{"compound": "Y2Ag2Te3Se", "space_group": "Cm", "system": "conduction electrons", "method": "r2SCAN+SOC", "remark": "The undoped crystal's own electrons and holes change the coefficient by 10 μV/K or more up to 10¹⁸ per cm³ at 900 K, and the second set's often at heavier doping and lower temperature too. Those values hang on the gap, and on giving electrons and holes the same relaxation time. r2SCAN usually makes a gap too narrow. HSE06 gives these bands a gap of 1.23 eV", "highest power factor over relaxation time (300 K) [×10¹⁰ W/(m K² s)]": 6.2, "highest power factor over relaxation time (600 K) [×10¹⁰ W/(m K² s)]": 21, "highest power factor over relaxation time (900 K) [×10¹⁰ W/(m K² s)]": 42}